DFT results

Formula & Space group & Case & Theory & Remark & Surface energy referenced to the bulk and molecular H$_2$ [J/m^2] \\
\hline
ordered Ge$_{0.25}$Si$_{0.75}$(001) & Pmmn & H-passivated thin film, t = 21.9 Å & PET-OMAD-S (machine-learned potential) & doubtful: the cell's symmetry or starting geometry may have kept it from a lower structure & 0.497 \\
ordered Ge$_{0.75}$Si$_{0.25}$(001) & P2$_1$/m & H-passivated thin film, t = 13.0 Å & SG4 & doubtful: it includes the strain energy of another functional's geometry & 0.334 \\